compound  space group  system  theory  remark  result
BiPb$_2$YO$_6$  C2/m  -  DFT-PBEsol  -  volume 15.0 Å³ per atom
TiSi2-type TiGe$_2$  -  -  DFT-PBEsol  -  density of states within about 0.2 eV of the Fermi level 0.360 states/eV per atom; Drude plasma energy (mean over directions) 4.888 eV; resistivity times mean free path, ρλ (mean over directions) 14.09 10⁻¹⁶ Ω m²
ZnHg$_3$STe$_3$  Amm2  -  DFT-PBEsol  -  energy of formation -0.18 eV per atom
W$_4$Se$_5$Te$_3$  P3m1  -  rVV10  -  calculated smallest direct gap 0.514 eV
TlLi$_3$  Fm$\bar{3}$m  at 1.5 GPa  DFT-PBEsol  -  lowest optical phonon at the zone centre (negative if imaginary) 202.7 cm⁻¹
CuSbTe2  Pnma  -  AM05  doubtful: it includes the strain energy of another functional's geometry  energy of formation -0.04 eV per atom
L12 Co$_3$Ti  -  -1.5% biaxial strain in the (001) plane  DFT-r2SCAN  doubtful  lowest optical phonon at the zone centre (negative if imaginary) 187.0 cm⁻¹
cinnabar-type HgO  -  +4.5% biaxial strain in the (11-20) plane  SevenNet-0+D3(BJ) (machine-learned potential)  -  lowest optical phonon at the zone centre (negative if imaginary) 30.60 cm⁻¹
W$_2$Nb$_2$CN  I$\bar{4}$m2  -  SevenNet-l3i5 (machine-learned potential)  -  energy of formation -0.37 eV per atom
SiS$_2$  P3$_2$21  -  PET-OMAD-S (machine-learned potential)  -  lowest optical phonon at the zone centre (negative if imaginary) 63.97 cm⁻¹
RuZr$_2$Si$_2$  Immm  -1% uniaxial strain along [001]  DFT-HSE06  without LO-TO splitting  top optical phonon 438 cm⁻¹
HgRb$_4$P$_2$  R$\bar{3}$m  -  r2SCAN+SOC  -  calculated band gap 1.07 eV